crystal	space group	functional	result
TiVSe3	R-3	r²SCAN	net magnetic moment μ 0.00 μB/atom
EuHf(AsO$_4$)$_2$	No. 5	r²SCAN	average electron effective mass 0.59 m_0
BaPt2CuGa4	R-3m	r²SCAN	N(E$_F$) including spin-orbit coupling 0.40 per eV per atom
CsFe(SeO$_3$)(SeO$_4$)	No. 155	r2SCAN+U	in-plane (ab) electron effective mass 7.6 m_0